Calculated properties

Formula; System; Theory; Remark; Mean internuclear distance r of the bonds taking part in the stretch [Å]
OH-terminated α-cristobalite SiO2(101) with 4.9 single Si-OH groups per nm²; band of the Si-O stretch of OH bonded to Hf and Si (one mode per cell) at the reacting site before the step O-HfCl3* + HCOOH → O-HfCl2(O2CH)* + HCl (earlier: HfCl4 binds at O-H and loses Cl as HCl), 1.6 nm² surface cell; rev-vdW-DF2; -; 1.688
amorphous InGaZnO4 with 6.9 OH per nm²; band of the symmetric C-H stretch of CH3 bonded to C (2 modes per cell) at the reacting site before the step O-H* + O-SiH2(NEt2)* → (O)2SiH2* + HNEt2 (earlier: SiH2(NEt2)2 binds at O-H and loses NEt2 as HNEt2), 1.2 nm² cell; rev-vdW-DF2; one small patch, and a learned potential made the glass; 1.102